| compound | system | theory | remark | result |
|---|---|---|---|---|
| loss of one H atom from adsorbed CH₃NC(CH₃)O to the Ru(0001) surface, leaving CH₃C(O)NCH₂* and H* | - | r2SCAN+rVV10//rev-vdW-DF2 | not checked against measurements | reaction energy for separately adsorbed reactants and products -0.34 eV |
| amorphous In-Ga-Zn oxide (In:Ga:Zn = 4:2:3) | O atom (neighbours Ga at 1.87 Å (which has 4 O), In at 2.13 Å (4 O), In at 2.16 Å (5 O); 2.76 Å from the defect) at an O vacancy (charge 0; the missing O was bonded to 1 In, 1 Ga and 2 Zn; nearest metals Ga at 1.7 Å, Zn at 1.9 Å, Zn at 2.0 Å, In at 2.9 Å and Ga at 3.2 Å) | r2SCAN with half a core hole | such values missed their lab check; a learned potential made the glass | O K-edge XANES onset shift (same atom, with defect minus without) -0.20 eV; O K-edge absorption centroid shift relative to the same atom without the defect -0.17 eV |
| reaction 2 Ru(C6H6)(chd)(g) + 3 SiH4(g) → Ru2Si3(s) + 4 C6H6(g) + 8 H2(g) | chd: 1,3-cyclohexadiene | optB88-vdW//rev-vdW-DF2 | this method missed its lab check, putting depositions too far uphill | electronic energy of reaction -5.46 eV; Gibbs free energy change at 200 °C for gaseous reactants and products each at 1 bar -10.05 eV; Gibbs free energy change at 300 °C for gaseous reactants and products each at 1 bar -10.87 eV; Gibbs free energy change at 400 °C for gaseous reactants and products each at 1 bar -11.71 eV |
| F-covered α-cristobalite SiO₂(101), 4.9 F per nm² | ligand transfer F* + AlCl(CH3)2 → Cl* + AlF(CH3)2, which hands Cl to a top Si atom (originally bonded to 3 O and 1 F), lateral cell area of 1.63 nm² | RPBE//r2SCAN+rVV10 | r2SCAN+rVV10 missed its lab check on barriers; a higher saddle may lie on the way; the by-product is still bonded; the saddle covers only part of the step | reverse barrier from the adsorbed products -0.01 eV |
| O interstitial in amorphous In-Ga-Zn-O (In:Ga:Zn = 5:1:3) | at a site where it rests at charge 0 as a peroxide ion, with O bonded to In at 2.15 Å, In at 2.15 Å, Ga at 2.33 Å, and O bonded to Ga at 1.91 Å, In at 2.51 Å | HSE06 | a learned potential made the glass; not checked against measurements, and a related check on crystals missed; a single hole may be bound too weakly; one site in one model | correlation energy U including structural relaxation -0.61 eV |
| ZrO₂ with the antipolar Pbca structure | pinned to the (001) surface mesh of the polar phase at +2% biaxial strain, own lowest-energy film orientation | PBEsol | not checked against measurements | relative energy with respect to the ferroelectric Pca2_1 film -17.0 meV per formula unit |
| CFI⁻ + Br dissociation channel of electron attachment to an isolated CFBrI molecule | - | CCSD(T)//ωB97X-D3(BJ) | not checked against measurements | E_th (thermochemical, 0 K) 0.42 eV |
| C54 TiSi₂ (113) twin boundary with Al substituting for Ti | coverage of 2.79 solute atoms per nm², with c the longest axis and a the shortest | PBEsol + Landauer transport | the same calculation in r2SCAN missed its lab check on pure metals' clean boundaries; may not be converged | Δγ_GB (specific resistance change from the clean GB) 0.4 fΩ m²; area-normalized resistance 2.06 fΩ m²; average probability of electron reflection 55.2 %; Landauer–Büttiker conductance per unit area 0.2686 ×10¹⁵ S/m² |
| the gas-phase dissociation HCOOH⁺ → O2CH⁺ (rearranged) + H | parent molecule: formic acid | ωB97M-V//ωB97X-D3(BJ) | not checked against measurements | dissociation energy D_0 1.06 eV |
| iron–zirconium neutral-atom pair in isolation | energy: CM frame, scattering: classical, potential: repulsive part, state: lowest found | scalar-relativistic LDA | not checked against measurements | momentum transfer cross-section σ_mt at a collision energy of 100 eV 3.44 Å²; momentum transfer cross-section σ_mt at a collision energy of 300 eV 2.29 Å²; momentum transfer cross-section σ_mt at a collision energy of 1000 eV 1.34 Å²; momentum transfer cross-section σ_mt at a collision energy of 3000 eV 0.696 Å² |
| the reaction H2O* + F* → HF* + OH* on Rh(111) | - | harmonic transition-state theory on rev-vdW-DF2 | this method missed its lab check on barriers | log10 of the reverse rate constant in s⁻¹ at 300 °C, per site at unit coverages 12.4 |
| gallium nitride | Cu on the Ga site (CuGa), spin magnetic moments of 3 and 2 μB in charge states +1 and 0, respectively | r2SCAN | such energies were too low in their lab check | vertical emission energy for recombination of a conduction band electron with the defect in charge state +1 1.92 eV; optical ionization energy (vertical) for hole detrapping from charge +1 0.45 eV |
| wurtzite Al0.67Sc0.33N with Gd on 8.33% of the cation sites | stress-free, one quasi-random Al28Sc16Gd4N48 cell | HSE06 | - | stiffened longitudinal acoustic velocity along c 7.96 km s⁻¹ |
| otherwise H-passivated 4H-SiC(0001̄) surface with bilayer-high steps | reaction Br* + H* → HBr(g) (recombinative desorption) at two neighbouring atoms of a step's edge (Si-Br and Si-H), 2.62 nm² slab cell | RPBE//r2SCAN+rVV10 | r2SCAN+rVV10 missed its lab check on barriers; a spin crossing wasn't calculated; the saddle may be that of another motion | energy barrier 3.45 eV; reverse barrier from the adsorbed products 0.04 eV |
| glassy Y₂Si₂O₇ | reaction Y-O + H2O → Y-OH + H-O of one molecule with one Y-O bond, at one 2.19 Å bond picked as typical, with the attacked Y bonded to 7 O, and the leaving O to 1 Si and 2 Y at angles of 108° and 141° to the bond, with the molecule beside it, before it reacts | r2SCAN+rVV10 | a learned potential made the glass; other bonds change too | Bader charge on Y at the site of attack 2.30 e; atoms-in-molecules (AIM) net charge of the leaving oxygen -1.54 e; QTAIM charge of the molecule's O atom -1.33 e; Bader effective charge of the H atom that undergoes transfer 0.66 e |
| antimony–barium neutral-atom pair in isolation | pair energy minus the sum of the isolated-atom energies, lowest state found | scalar-relativistic r2SCAN | not checked against measurements | potential energy of interaction with the atoms 1.4 Å apart 73.71 eV; potential energy of interaction with the atoms 1.5 Å apart 51.87 eV; potential energy of interaction with the atoms 1.6 Å apart 36.25 eV; potential energy of interaction with the atoms 1.8 Å apart 17.12 eV; potential energy of interaction with the atoms 2 Å apart 7.360 eV; potential energy of interaction with the atoms 2.2 Å apart 2.262 eV |
| Ca-substituted perovskite SrTiO₃ (4 Ca on Sr sites per 8 formula units) | one quasi-random cell, (001) film clamped to the lattice of LaNiO3, space group Pm | r2SCAN+rVV10 | not checked against measurements; for one orientation of the dopants | normalized projection of the VBM onto O atoms 0.97; Ti character of the CBM 0.94 |
| RuCp2 adsorbed on bare monoclinic WO3(001) | not dissociated, surface concentration 0.92E14 cm-2 | rev-vdW-DF2//r2SCAN+rVV10 | not checked against measurements; the gap nearly closes, so it's sensitive to the cell and method | adsorption energy E_ads (negative = exothermic) -0.75 eV |
| amorphous oxide of In and Ga in the atomic ratio 1:1 | O atom (bonded to 1 In and 3 Ga at 1.89 to 2.20 Å), non-defective cell, melt-quench realization 3 | HSE06 on r2SCAN geometries | such values missed their lab check; a learned potential made the glass; the sign means little, as η is near 1 | ¹⁷O quadrupolar coupling constant C_Q -2.25 MHz |
| the reaction HI* → H* + I* on Sc/Si-terminated ScSi(010) (axes c < a < b) | - | RPBE//rev-vdW-DF2 | not checked against measurements; the program warned about an electronic state | reaction energy for separately adsorbed reactants and products -2.47 eV |
| the intermediate in the aqueous cleavage of the Si-N bond of Si(OH)3-NHSiH3 (a cluster model of silicon nitride) by HF with H3PO4 | 3 further explicit waters, etchant at 1 mol/L, its parts already together, associative path; at this point: adduct | ωB97M-V/SMD//B3LYP-D4 | - | bond order (Wiberg) of the Si–N linkage to the departing fragment 0.41; central Si atomic charge (IAO) 1.90 e; charge of the departing N atom in the intrinsic atomic orbital basis -0.94 e; Wiberg bond order of the new Si–F bond 0.52 |
| hydrogen-covered Si₀.₇₅Ge₀.₂₅ (001) surface with 2×1 periodicity, apart from the reaction site, with in-plane lattice constrained to silicon (ε = −1.0%) | reaction Si2H6(g) → SiH3* + SiH3* (dissociative adsorption) at the two atoms of one dimer (bare Ge and bare Ge), 2.36 nm² slab cell | transition-state theory on RPBE//r2SCAN+rVV10 | r2SCAN+rVV10 missed its lab check on barriers; one random arrangement of the alloy | lg(r/s⁻¹) per free surface site, gas → TS, 1 Torr, 400 °C -5.6; lg(r/s⁻¹) per free surface site, gas → TS, 1 Torr, 600 °C -3.9; lg(r/s⁻¹) per free surface site, gas → TS, 1 Torr, 800 °C -2.8; lg(r/s⁻¹) per free surface site, gas → TS, 1 Torr, 1000 °C -2.0 |
| gaseous TeOCl | name: chlorooxotellurium | PBE0-D3(BJ)//ωB97X-D3(BJ) | not checked against measurements; a ground state's spin is unsure | vertical photodetachment energy of the anion 2.22 eV |
| freestanding (010)-oriented Hf₀.₅Zr₀.₅O₂ thin film 2 cation layers thick, cut from the ferroelectric orthorhombic Pca2_1 phase | polar axis along c, alternating Hf and Zr planes, 2 H₂O adsorbed per 27 Å² surface cell on each side | LDA on r2SCAN+rVV10 geometries | not checked against measurements | relative energy (references: bulk monoclinic P21/c and free H₂O, 0 K) -312.9 meV per cation; relative energy of the parent bulk polymorph, referenced to bulk monoclinic P21/c 43.3 meV per cation |
| Pt(111) (clean) vs. a-SiO₂ (4.1 OH nm⁻²) | initial uptake of HfCl4 after the inhibitor acetylacetone (enol) (100 Pa; a layer with a one-molecule gap in each cell wherever it stays), at 10 Pa precursor | transition-state theory on rev-vdW-DF2//r2SCAN+rVV10 (no better than guessing on published processes) | this method missed its lab check on sticking probabilities; first steps on ideal surfaces, not a film's selectivity; one patch of a glass that a learned potential made; the slab has a lower form; this approach missed its lab check on selectivity; uptake on Pt(111) may be too high | log10 of the ratio of the uptake rate on Pt(111) to that on SiO₂ at 150 °C 0.1 |
| amorphous oxide of In and Zn in the atomic ratio 1:5 | Zn atom (with a share of the trapped electrons; neighbours O at 1.98, 2.00 and 2.13 Å; nearest metal Zn at 2.56 Å; 1.74 Å from the defect) at an O vacancy (charge 0; the missing O was bonded to 4 Zn; nearest metals Zn at 1.7 Å, Zn at 1.9 Å, Zn at 2.1 Å, Zn at 2.8 Å and Zn at 2.9 Å) | LAK ΔSCF on r2SCAN geometries | not checked against measurements; a learned potential made the glass; it may ionize in a larger cell | ΔBE(Zn 2p) relative to the Zn mean in the defect-free film -0.40 eV |
| CH3CH2I adsorbed on W(110) | - | r2SCAN+rVV10//rev-vdW-DF2 | the same calculation in rev-vdW-DF2 missed its lab check | E_ads (negative if bound) -1.56 eV; formation energy taking CH₄(g), HI(g) and H₂(g) as reference states -0.17 eV |
| vacancy-compensated Y-doped Pca2₁ ZrO₂ (Y on 6.25% of cation sites, vacancies on 1.56% of O sites) with the dopants filling adjacent cation planes normal to b in turn | Zr₃₀Y₂O₆₃ supercell, cell shape and volume relaxed to zero stress | r2SCAN+rVV10 | - | average QTAIM atomic charge of Y 2.24 e; average QTAIM atomic charge of Zr 2.69 e; average QTAIM atomic charge of O -1.35 e |
| vacancy of B beside an adatom of H in free-standing monolayer h-BN | - | rev-vdW-DF2 | not checked against measurements | pair binding energy for neutral defects (positive means attraction) 5.06 eV |
| aqueous wet-etch step in which HF breaks the Ge-H bond of GeH(GeH₃)₂-H (a cluster model for germanium) | extra explicit H2O: 3, etchant: 1 mol/L, pathway: direct, no adduct | LC-ωPBE-D3(BJ)/SMD//B3LYP-D4 | this method missed its lab check; the change with temperature is unreliable; ωB97M-V's barriers for Ge and SiGe are far above those from measured etch rates | log10(k_Eyring/s⁻¹) per bond at 80 °C with 1 mol/L etchant -10.4 |
| the reaction HI* + Cl* → HCl* + I* on Mo(110) precovered with 8.9 Cl per nm² | 1.12 nm² cell | harmonic transition-state theory on r2SCAN+rVV10//rev-vdW-DF2 | the same calculation in rev-vdW-DF2 missed its lab check on clean surfaces' barriers; the layer rearranges into a higher form than its reference, and a lower one may exist | log10 of the reverse rate constant in s⁻¹ at 300 °C, per site at unit coverages 3.9 |
| gaseous SiH2(PH3) | name: dihydrido(phosphine)silicon | ωB97X-D3(BJ) | - | distance from central Si to ligand H 1.521 Å; r(Si-P) 2.293 Å; H–Si–H angle 95 °; H–Si–P valence angle 86 ° |